Q: What does GGA-PBEsol give for the band of the bend of OH bonded to Si (mixed with the Si-O stretch of OH bonded to Si; motion of the slab's own bonds; 2 modes per cell) at the reacting site after the step O-Hf(C5H5)(NMe2)2* → O-HfH(C5H5)(NMe2)* + MeN=CH2 (earlier: HfCp(NMe2)3 binds at O-H and loses NMe2 as HNMe2) on α-cristobalite SiO2(101) surface with 4.9 single silanol groups per nm² (1.6 nm² supercell) (remark: such values missed their lab check in r2SCAN+rVV10; the product may have lower forms)?
A: The intensity-weighted centroid of the harmonic frequencies is 987 cm^-1.